DFT results

| Crystal | Space group | System | Functional | Remark | Result |
|---|---|---|---|---|---|
| the gas-phase oxidative addition CuCl + H2O → CuH(OH)Cl | - | - | PW6B95-D3(BJ)//ωB97X-D3(BJ) | the same calculation in ωB97M-V missed its lab check on activation energies | 298 K activation enthalpy for the triplet channel measured from the separated-reactant asymptote 277.4 kJ/mol |
| the reaction Ni(tmeda)Cl2(g) + 5/2 SiH3N(CH3)2(g) → NiSi2(s) + tmeda(g) + 1/2 SiCl4(g) + 5/2 CH3NCH2(g) + 5 H2(g) | - | tmeda: tetramethylethylenediamine | rev-vdW-DF2 | this method missed its lab check, putting depositions too far uphill | reaction energy (electronic) 1.35 eV; reaction Gibbs energy at 200 °C with all gaseous species at partial pressures of 1 bar -2.67 eV; reaction Gibbs energy at 300 °C with all gaseous species at partial pressures of 1 bar -3.36 eV; reaction Gibbs energy at 400 °C with all gaseous species at partial pressures of 1 bar -4.06 eV |
| bare a-Al₂O₃ | - | surface Al atom (bonded to 5 O; 2.4 Å below the adsorbate-free surface's top heavy atom) beside reacted AlMe2Cl (split into C2H6Al (on Al and O) and Cl (on Al)), surface coverage 0.90 nm⁻² | PBEsol ΔSCF on r2SCAN+rVV10 geometries | its lab check passed, but had no case like this; one small patch, and a learned potential made the glass; its calibration, in a metal, may not carry over; other products may be lower | EB(Al 2p3/2) (adsorbate-free surface E_vac = 0, calibrated to one experimental line) 79.82 eV |
| adsorbed O₂ on Ru(101̄5) with preadsorbed C₂H₅ at 5.9 per nm² | - | in-plane cell area 1.35 nm² | rev-vdW-DF2 | this method missed its lab check on clean surfaces; it may split as it lands; the layer has a lower arrangement that the search missed; the search may have missed a lower arrangement of the layer | adsorption energy ΔE_ads (exothermic negative) -2.10 eV |
| amorphous multicomponent oxide with In, Ga and Zn cations in a mole ratio of 3:1:2 | - | In atom (bonded to 5 O and 1 H; to 5 O without the defect; 2.22 Å from the defect) at an O vacancy holding two H (charge +2; as one H on metal and a hydroxyl; the missing O was bonded to 4 In; nearest metals In at 2.0 Å, In at 2.2 Å, In at 2.3 Å, In at 2.5 Å and Ga at 3.5 Å) | DFT-r2SCAN | not checked against measurements; a learned potential made the glass; includes a lasting rearrangement of the glass; without the cell's charged background, about 0.2 eV higher per unit of positive charge; with the core hole its sign may differ | initial-state chemical shift of the In 1s binding energy from its mean in the defect-free film 0.40 eV; ΔEB(In 1s, initial state) with respect to the same site in the defect-free cell -0.01 eV |
| the gas-phase dissociative electron attachment e⁻ + NHBr2 → NHBr + Br⁻ | - | - | ωB97M-V//ωB97X-D3(BJ) | not checked against measurements | thermochemical threshold at 0 K -1.65 eV |
| bare Si(100), with buckled dimers (p(2×2)) versus amorphous Al2O3 with 7.2 OH per nm² | - | initial uptake of BCl3 with no inhibitor, precursor at 10 Pa | transition-state theory on HSE06-D3(BJ)//r2SCAN+rVV10 (no better than guessing on published processes) | r2SCAN+rVV10 missed its lab check on sticking probabilities; first steps on ideal surfaces, not a film's selectivity; one patch of a glass that a learned potential made; the limits are for a further step that takes 1 s or no time; the slab has a lower form; this approach missed its lab check on selectivity; uptake on bare Si may be too high | lower limit on log10 of the uptake rate on the bare Si surface normalized to that on Al₂O₃ at 600 °C -2.5; upper bound on log₁₀[r_uptake(bare Si)/r_uptake(Al₂O₃)] at T = 600 °C 0.0 |
| gallium nitride | - | vacancy–Fe complex (V_N–Fe_Ga), charge +3, spin 5/2, about C3v symmetry, nucleus: N with 4 Ga at 1.99 to 2.08 Å and 1 Fe at 2.33 Å, 2.33 Å from the atom with the most spin | DFT-HSE06 | - | ¹⁴N Fermi contact hyperfine constant 5.27 MHz; ¹⁴N anisotropic hyperfine constant b (A∥ = a + 2b) 1.11 MHz; CQ(¹⁴N) 0.88 MHz; EFG asymmetry parameter η 0.00; net spin within the atom's Voronoi cell 0.119 electrons; s-projected spin magnetization within the atom's PAW sphere 0.010 electrons |
| zinc-blende GaP | F-43m | interstitial Ga, charge +2, spin 1/2, about Td symmetry, nucleus: Ga with 4 P at 2.34 to 2.45 Å, 4.86 Å from the atom with the most spin, mean of 4 alike | PBEsol on HSE06 geometries | the isotropic part lacks core polarization | gallium-69 contact hyperfine constant 164 MHz; b(⁶⁹Ga) (axial hf term, A∥ = a + 2b) 15.5 MHz |
| ordered Sc₀.₁₂₅Al₀.₈₇₅N | Cm | Na in an interstitial position (Naᵢ), alloy with an ordered atomic arrangement | DFT-r2SCAN | - | distance between Na and its nearest neighbor N in the +1 charge state 2.12 Å; distance between Na and its nearest neighbor N in the 0 charge state 2.11 Å |
| bare Mo(110) surface | - | reaction Hf(NMe2)4 → Hf(NMe2)3* + NMe2* (Hf(NMe2)4 = tetrakis(dimethylamido)hafnium), A = 1.12 nm² per cell | r2SCAN+rVV10 | this method missed its lab check on barriers; a higher saddle may lie on the way | ΔE‡ (from the adsorbed state) 0.52 eV; apparent barrier (transition state vs. separated reactants) -3.20 eV |
| neutral Ca atom interacting with a neutral Ti atom in vacuum | - | lowest-energy electronic solution found, vs. two non-interacting atoms | scalar-relativistic ωB97M-V | not checked against measurements | energy relative to the separated atoms at R = 1.1 Å 53.64 eV; energy relative to the separated atoms at R = 1.2 Å 36.19 eV; energy relative to the separated atoms at R = 1.3 Å 24.46 eV; energy relative to the separated atoms at R = 1.4 Å 16.50 eV; energy relative to the separated atoms at R = 1.5 Å 11.18 eV; energy relative to the separated atoms at R = 1.6 Å 7.699 eV |
| the gas-phase dissociation ZnBrI⁺ → ZnI⁺ + Br | - | - | ωB97M-V//ωB97X-D3(BJ) | not checked against measurements | dissociation energy at 0 K 2.20 eV |
| [Sn(OH)₅(H₂O)]- (solvent: water) | - | octahedral structure, 2S + 1 = 1 | B3LYP-D4/C-PCM with no outer waters | - | shortest Sn–O(hydroxide) distance 2.050 Å; maximum Sn–OH bond distance 2.063 Å; Sn–OH₂ distance 2.409 Å |
| AlN(0001), with NH2 on three in four of the top Al atoms and NH3 on the rest, carrying the product of N-H* + MoO2Cl2 → N-MoO2Cl* + HCl | - | reaction MoO2Cl* + H2 → MoHOCl(OH)*, 1.00 nm² cell, gas at 10 Pa | transition-state theory on HSE06-D3(BJ)//r2SCAN+rVV10 | not checked against measurements; the polar slab has an unscreened field; the precursor's own reaction is doubtful; the product can fall back, so it assumes a further step that takes 1 s; the reference surface relaxed to a lower form; with estimated vibrations | log10 of the site-normalised net rate (s⁻¹) at 150 °C, parallel reactions not considered -20.8; log10 of the site-normalised net rate (s⁻¹) at 250 °C, parallel reactions not considered -19.2; log10 of the site-normalised net rate (s⁻¹) at 350 °C, parallel reactions not considered -18.1; log10 of the site-normalised net rate (s⁻¹) at 450 °C, parallel reactions not considered -17.4 |
| O-precovered W(110) (θ = 0.5 ML, threefold hollows, 2×1 structure) | - | tetrakis(dimethylamido)hafnium adsorbed, A = 1.13 nm² per cell | r2SCAN+rVV10 | the adsorbed molecule has a nearly broken bond | shortest hafnium–oxygen distance, from the molecule to the surface 2.20 Å; shortest nitrogen–tungsten distance, from the molecule to the surface 2.30 Å; maximum adsorption-induced Hf–N bond stretching in the molecule 21 %; net charge of the adsorbed molecule by Bader charge analysis 0.28 e |